With DD-PBE0 on HSE06 geometries, we obtain for Lu at the Hf position neighboring Ti at the Hf position in m-hafnium oxide (charge +2, spin 3/2, about C1 symmetry, nucleus: O with 2 Hf at 2.17 to 2.19 Å, 1 Ti at 2.21 Å and 2 O at 2.47 to 2.48 Å, 2.47 Å from the atom with the most spin) an isotropic ¹⁷O hyperfine coupling a of -14.3 MHz, an axial ¹⁷O hyperfine coupling b (A∥ = a + 2b) of -39.1 MHz, a quadrupole coupling eQVzz/h of ¹⁷O of -13.3 MHz and a net spin on the atom (in its Voronoi cell) of 0.783 electrons.

With PBEsol, we obtain for the band of the bend of OH bonded to Si (mixed with the Si-O stretch of OH bonded to Si; motion of the slab's own bonds; one mode per cell) at the reacting site after the step O-H* + O-Ru(EtCp)* → (O)2Ru* + EtCpH (earlier: Ru(EtCp)(dmpd) binds at O-H and loses dmpd as Hdmpd; dmpd = 2,4-dimethylpentadienyl) on amorphous SiO2 with a surface OH density of 4.1 nm⁻² (1.5 nm² supercell) (remark: not checked against measurements; one small patch, and a learned potential made the glass; the product may have lower forms) an infrared intensity (per cell, field normal to the surface) of 110 km/mol.